Within r2SCAN on HSE06 geometries, a C-for-Si substitution next to a Ge-for-Si substitution in low quartz (silicon(IV) oxide) (charge +1, spin 1/2, about C1 symmetry, nucleus: C with 3 O at 1.27 to 1.28 Å, part of the defect, 2.48 Å from the atom with the most spin) is found to have a Voronoi atomic spin population ρ of -0.001 electrons.